Simulation summary

Task: estimate the r2SCAN on HSE06 geometries result for Ni on Ga's site in β-Ga2O3 [C2/m] (charge -1, spin 1, on the Ga site with 6 O at a mean 2.00 Å, about Cs symmetry, nucleus: Ni with 6 O at 2.01 to 2.14 Å, part of the defect and with the most spin) (remark: not checked against measurements).
Answer: nuclear quadrupole coupling constant e²qQ/h of ⁶¹Ni -8.06 MHz

Task: estimate the RPBE//rev-vdW-DF2 result for *CH3OH → *CH2OH + *H on Al3Ti(110) (Al-terminated) (remark: not checked against measurements).
Answer: ΔrE for separately adsorbed species 0.54 eV

Q: What does rev-vdW-DF2 give for the band of the skeletal bend at Hf bonded to F and six O (mixed with the skeletal bend at W bonded to five F and two O; the 2nd highest in wavenumber of 4 such; one mode per cell) at the reacting site after the step O-H* + WF6 → O-WF5* + HF on OH-covered monoclinic HfO2(-111) (2.3 terminal OH nm⁻², 2.3 bridging OH nm⁻²) (supercell cross-section 1.3 nm²) (remark: such values missed their lab check in r2SCAN+rVV10; the product may have lower forms)?
A: The harmonic vibrational wavenumber ν̃ is 554 cm⁻¹.

Q: What does HSE06 on r2SCAN+rVV10 geometries give for a substrate-free Hf0.5Zr0.5O2 film 6 cation layers thick, cut parallel to the (100) plane of the antipolar Pbca crystal ((hkl) in the 10.0 × 5.2 × 5.1 Å cell setting, Hf/Zr ordered in alternate planes, 1×2 in-plane supercell, no adsorbates) (remark: not checked against measurements; the k-mesh can miss a band edge)?
A: The electron affinity (EA) based on the bulk conduction band edge, averaged over the top and bottom surfaces is 2.98 eV.

Q: What does B2GP-PLYP-D3(BJ)//ωB97X-D3(BJ) give for the gas-phase ion-pair formation e⁻ + AlMe(NCO) → AlMe⁺ + NCO⁻ + e⁻ (remark: not checked against measurements)?
A: The reaction threshold energy from thermochemistry at 0 K is 8.00 eV.

Q: What does ωB97M-V//ωB97X-D3(BJ) give for the reactant-side complex (gas-phase ligand exchange, MoO2Br2 + AlI3 → MoO2BrI + AlBrI2) (2S+1 = 1) (remark: not checked against measurements)?
A: The 298 K enthalpy referenced to the isolated reactants is -74.3 kJ/mol.

Q: What does ωB97M-V//ωB97X-D3(BJ) give for the gas-phase dissociative ionization e⁻ + CH3CCl3 → CH3CCl2 + Cl⁺ + 2 e⁻ (parent molecule: 1,1,1-trichloroethane)?
A: The reaction threshold energy from thermochemistry at 0 K is 16.14 eV.

Q: What does LAK on r2SCAN geometries give for an O atom (neighbours Zn at 1.94 Å (which has 3 O), Zn at 2.00 Å (4 O), Zn at 2.00 Å (4 O), Zn at 2.09 Å (4 O); 2.35 Å from the defect) at an O vacancy (charge +2; the missing O was bonded to 4 Zn; nearest metals Zn at 2.0 Å, Zn at 2.4 Å, Zn at 2.4 Å, Zn at 2.5 Å and Zn at 3.2 Å) in amorphous InZnO_x (In/Zn = 1/5) (remark: such values missed their lab check; a learned potential made the glass; includes a lasting rearrangement of the glass)?
A: The C_Q(¹⁷O) is 2.50 MHz and the electric field gradient asymmetry parameter is 0.66.